Simulation summary

DD-RSH-CAM run on zinc indium selenide (ZnIn2Se4) (I-4, tetragonal), against: water finished: calculated E_g (DD-RSH-CAM) = 2.40 eV; vs observed: band gap = 1.82 eV (defect chalcopyrite, photoelectric)